{"compound": "Ba5S4Se", "space_group": "C2/m", "method": "DFT-HSE06", "ΔEf [eV/atom]": -2.3}
{"compound": "CsK2Cu3As2", "space_group": "R-3m", "method": "TM", "ΔEf [eV/atom]": -0.3}
{"compound": "YNiP2", "space_group": "I-4m2", "method": "PET-OMat-S (machine-learned potential)", "ΔEf [eV/atom]": -1.1}
{"compound": "BeCdSi2P4", "space_group": "I-4", "method": "DFT (LDA)", "remark": "doubtful: it includes the strain energy of another functional's geometry", "ΔEf [eV/atom]": -0.3}
{"compound": "LaNiAgGa", "space_group": "R3m", "method": "SevenNet-0 (machine-learned potential)", "ΔEf [eV/atom]": -0.4}
{"compound": "NaLuSb2O6", "space_group": "R3", "method": "WC", "remark": "doubtful: it relaxed to a cell whose proportions differ from the given one's by over 8%", "ΔEf [eV/atom]": -1.9}
{"compound": "ordered InP0.6As0.4", "space_group": "Imm2", "method": "PET-OMAD-S (machine-learned potential)", "ΔEf [eV/atom]": -0.2}
{"compound": "ordered CdS0.25Te0.75", "space_group": "R3m", "method": "r2SCAN+SOC", "remark": "doubtful: it includes the strain energy of another functional's geometry", "ΔEf [eV/atom]": -0.6}
{"compound": "Ba3Ca", "space_group": "Pmm2", "method": "DFT-PBEsol", "ΔEf [eV/atom]": 0.0}
{"compound": "BaZn2Si2", "space_group": "I4/mmm", "method": "DFT-HSE06", "remark": "doubtful: it includes the strain energy of another functional's geometry", "ΔEf [eV/atom]": -0.3}
{"compound": "InTaSe4", "space_group": "P2/c", "method": "SevenNet-l3i5 (machine-learned potential)", "ΔEf [eV/atom]": -0.5}
{"compound": "Mn2FeGa", "space_group": "F-43m", "method": "RPA@PBEsol", "remark": "doubtful: it includes the strain energy of another functional's geometry", "ΔEf [eV/atom]": -0.1}
{"compound": "ordered Ga0.2Al0.8Sb0.6As0.4", "space_group": "R3m", "method": "optB88-vdW", "remark": "doubtful: it includes the strain energy of another functional's geometry", "ΔEf [eV/atom]": -0.3}
{"compound": "PdNb2S4Se2", "space_group": "C2/m", "method": "DFT (LDA)", "remark": "doubtful: it includes the strain energy of another functional's geometry", "ΔEf [eV/atom]": -0.9}
{"compound": "CdAlSbSe", "space_group": "R3m", "method": "DFT (LDA)", "ΔEf [eV/atom]": -0.4}
{"compound": "K2GeMoN4", "space_group": "I-4", "method": "RPA@r2SCAN", "ΔEf [eV/atom]": -0.3}
{"compound": "Al3Se2S2", "space_group": "C2/m", "method": "SG4", "ΔEf [eV/atom]": -0.8}
{"compound": "GaAlS2", "space_group": "Pnma", "method": "DFT-r2SCAN", "ΔEf [eV/atom]": -0.9}
{"compound": "Pb3GeSe4", "space_group": "P4/mmm", "method": "DFT-r2SCAN", "ΔEf [eV/atom]": -0.5}
{"compound": "HfZrTiS6", "space_group": "P312", "method": "DFT (LDA)", "ΔEf [eV/atom]": -1.6}
{"compound": "NaBaScWO6", "space_group": "F-43m", "method": "DFT (LDA)", "ΔEf [eV/atom]": -3.1}
{"compound": "SnVS4", "space_group": "P2/m", "method": "HSE06+D3(BJ)", "remark": "doubtful: the cell isn't fully relaxed", "ΔEf [eV/atom]": -0.8}
{"compound": "AgCuSn", "space_group": "I4/mmm", "method": "DFT (LDA)", "ΔEf [eV/atom]": 0.0}
{"compound": "LaNiZnGe2", "space_group": "I-4m2", "method": "SCAN+rVV10", "remark": "doubtful: it includes the strain energy of another functional's geometry", "ΔEf [eV/atom]": -0.7}
{"compound": "ordered Cs1.5Rb0.5CuP", "space_group": "Pm", "method": "DFT (LDA)", "ΔEf [eV/atom]": -0.3}
{"compound": "ordered In0.4Al0.6As0.8Sb0.2", "space_group": "Cm", "method": "r2SCAN-L", "remark": "doubtful: it includes the strain energy of another functional's geometry", "ΔEf [eV/atom]": -0.4}
{"compound": "TaMo2WN4", "space_group": "Amm2", "method": "DFT (LDA)", "remark": "doubtful: it includes the strain energy of another functional's geometry", "ΔEf [eV/atom]": -0.9}
{"compound": "LaAg5F8", "space_group": "I-4m2", "method": "DFT-HSE06", "ΔEf [eV/atom]": -2.0}
{"compound": "Ir2ZnAl", "space_group": "P4/mmm", "method": "vdW-DF3-opt2", "ΔEf [eV/atom]": -0.6}
{"compound": "Cd2Ge2P3As", "space_group": "C2", "method": "DFT-HSE06", "ΔEf [eV/atom]": -0.2}
{"compound": "Y2ZnGa3Al4", "space_group": "P-4m2", "method": "DFT-PBEsol", "ΔEf [eV/atom]": -0.4}
{"compound": "ordered TaCuSiAs0.5P0.5", "space_group": "P4mm", "method": "DFT-r2SCAN", "ΔEf [eV/atom]": -0.3}